Q: What does DFT-HSE06 give for a substitutional Ru impurity at the Ti site in anatase TiO2 (space group I41/amd, tetragonal) (remark: less sure for a partly filled d or f shell; the host's gap is unsure)?
A: The (+3/+4) level relative to the valence band maximum is 0.43 eV, the (+3/+4) level's depth below the conduction band minimum is 3.26 eV, the (0/+1) level relative to the valence band maximum is 2.29 eV, the (0/+1) level's depth below the conduction band minimum is 1.40 eV, the (-1/0) level relative to the valence band maximum is 3.05 eV and the (-1/0) level's depth below the conduction band minimum is 0.63 eV.

Q: What does r2SCAN+rVV10 give for a top Sn atom (originally bonded to 6 F) carrying 4 hfac (the surface has 4 F fewer) on (001) surface of SnF4 (surface area of 1.65 nm² per cell) (remark: a state may be metastable)?
A: The q_Bader(Sn) is 2.69 e, the total ligand charge by Bader partitioning is -2.62 e, the outward atomic displacement of Sn is 4.68 Å and the remaining surface coordination of the Sn atom, ligands excluded is 0.0.

Task: estimate the transition-state theory on ωB97M-V//r2SCAN+rVV10 result for Mo(CO)6 adsorbed on a full inhibitor layer of acetylacetone (enol) (bound by Hacac + NH2* → C5H7O2* + NH3; 3.4 per nm²), less one molecule per cell, on a-Si3N4 with an areal density of 4.3 per nm² for NH2 and 4.3 per nm² for NH (1.16 nm² supercell, gas pressure 10 Pa) (remark: not checked against measurements; one patch of a glass that a learned potential made; the slab has a lower form; with estimated vibrations).
Answer: log10 of the equilibrium site occupancy (fraction of sites) by the intact molecule at 250 °C, neglecting reactions -6.4

Task: estimate the harmonic transition-state theory on RPBE//rev-vdW-DF2 result for the dissociation of adsorbed SiHF3 into adsorbed SiHF2 and F on Ir(111) (remark: it probably has a faster way to split).
Answer: log10 of the reverse rate constant in s⁻¹ at 300 °C, per site at unit coverages 8.2 and log10 of the reaction probability per incident gas molecule at 300 °C -16.9

Task: estimate the r2SCAN+rVV10 result for the ligand transfer F* + HCl → Cl* + HF, which hands Cl to a top Al atom (originally bonded to 6 F) on α-AlF3(01-12) at the hexacoordinated surface site (surface area of 1.92 nm² per cell) (remark: the saddle may be that of another motion).
Answer: Cl-Al separation at the saddle point (bond formed in the reaction) 3.53 Å, H-F separation at the saddle point (bond formed in the reaction) 2.63 Å, H-Cl separation at the saddle point (bond broken in the reaction) 1.28 Å, F-Al separation at the saddle point (bond broken in the reaction) 1.89 Å and lower bound on the imaginary frequency of the first-order saddle point 21 cm⁻¹

Task: estimate the RPBE result for B2 AlSc.
Answer: lattice parameter a 3.411 Å
Experimentally, it has a = 3.45 Å (CsCl type, 298 K).

Q: What does PBEsol + Boltzmann transport with a constant mean free path give for Mo3Cu2Se4 (space group P-1, triclinic) (r2SCAN-optimized geometry with lattice parameters a < b < c) (remark: the same calculation in r2SCAN missed its lab check; the mean Hall coefficient's sign depends on the scattering that is assumed; so anisotropic that a polycrystal's value can lie far from the mean)?
A: The direction-averaged initial slope dρ_H/dB of the ordinary Hall resistivity at 295 K (negative if electron-like) is 11.4 ×10⁻¹⁰ m³/C.

Task: estimate the r2SCAN on HSE06 geometries result for the Hf self-interstitial in monoclinic HfO2 (charge +1, spin 1/2, about C1 symmetry, nucleus: O with 4 Hf at 2.11 to 2.25 Å, 3.35 Å from the atom with the most spin) (remark: in a test radical the isotropic part was over 25% off the all-electron value).
Answer: a_iso(¹⁷O) -17.8 MHz and anisotropic ¹⁷O hyperfine coupling constant b (A∥ = a + 2b) -3.60 MHz

Task: estimate the r2SCAN+rVV10 result for one V atom on free-standing pristine monolayer 1H-MoSe2 (remark: this method missed its lab check).
Answer: binding strength at the deepest site, measured from the isolated atom (positive if bound) 2.25 eV and energy at the most stable site relative to bulk V 2.66 eV

Task: estimate the LAK on r2SCAN geometries result for an O atom (bonded to 1 In, 1 Ga and 1 Zn at 1.80 to 2.19 Å) in amorphous InGaZnO_x (In/Ga/Zn molar ratio 5/1/3) (defect-free, melt-quenched sample 1) (remark: such values missed their lab check; a learned potential made the glass).
Answer: ¹⁷O quadrupolar coupling constant C_Q 4.83 MHz

Q: What does rev-vdW-DF2 on r2SCAN+rVV10 geometries give for the reaction Si-O + H2O → Si-OH + H-O of one molecule with one Si-O bond in vitreous Na2Si2O5 (local environment of one typical 1.63 Å bond: 4 O around the attacked Si, 2 Si and 1 Na around the leaving O, whose remaining bonds make 117° and 122° with that bond) (remark: the same calculation in r2SCAN+rVV10 missed its lab check on reaction energies; a learned potential made the glass; other bonds change too; the search is unsure in glasses with a metal)?
A: The reaction energy relative to the gas-phase molecule and the pristine glass (negative = exothermic) is 0.12 eV.

Q: What does optB88-vdW//r2SCAN+rVV10 give for the reaction MoO2Cl2 → MoO2Cl* + Cl* at a full inhibitor layer of pyrrole (bound by pyrrole → C4H4N* + ½ H2; 4.6 per nm²), less one molecule per cell, on clean Mo(110) surface (A = 1.54 nm² per cell) (remark: not checked against measurements; from a constrained structure, not a true saddle; the inhibitors move aside, over an unknown barrier)?
A: The apparent barrier (transition state vs. separated reactants) is -2.03 eV and the activation energy from the adsorbed state is 1.98 eV.

Task: estimate the PBE0-D3(BJ)//ωB97X-D3(BJ) result for the gas-phase dissociative ionization e⁻ + MoCpBr → MoBr + Cp⁺ + 2 e⁻ (remark: not checked against measurements).
Answer: thermochemical onset at 0 K 11.93 eV

Q: What does HSE06 ΔSCF on r2SCAN geometries give for an In atom (with a share of the trapped electrons; neighbours O at 2.10, 2.25, 2.26 and 2.30 Å; nearest metal In at 2.74 Å; 1.98 Å from the defect) at an O vacancy holding one H (charge -1; as H on metal; the missing O was bonded to 2 In and 1 Ga; nearest metals In at 1.6 Å, In at 2.0 Å, In at 2.9 Å, In at 3.5 Å and Ga at 3.5 Å) in reduced-density amorphous InGaZnO4 (ρ = 5.24 g cm⁻³) (remark: not checked against measurements; a learned potential made the glass; metals trap two of the electrons, and in HSE06 such forms are almost never as stable as charge +1; without the cell's charged background, about 0.2 eV higher per unit of positive charge)?
A: The In 3d core-level shift (CLS) from the mean In binding energy in the pristine film is -0.15 eV.

Task: estimate the r2SCAN+SOC + a Boltzmann size-effect model result for Ru2YSi2 (space group I4/mmm, tetragonal) (orientation-averaged, single crystal, diffuse surface scattering (p = 0)) (remark: not checked against measurements; its bulk resistivity comes from a calculation that missed its lab check).
Answer: electrical resistivity as a 5 nm thin film at 295 K 29.6 micro-ohm cm, electrical resistivity as a 10 nm thin film at 295 K 22.9 micro-ohm cm, electrical resistivity as a 20 nm thin film at 295 K 19.3 micro-ohm cm and electrical resistivity as a 50 nm thin film at 295 K 17.3 micro-ohm cm

Q: What does ωB97M-V//ωB97X-D3(BJ) give for the gas-phase dissociative ionization e⁻ + CF3CHF → C2HF3⁺ + F + 2 e⁻ (parent molecule: 1,2,2,2-tetrafluoroethyl radical) (remark: not checked against measurements)?
A: The thermochemical onset at 0 K is 12.71 eV.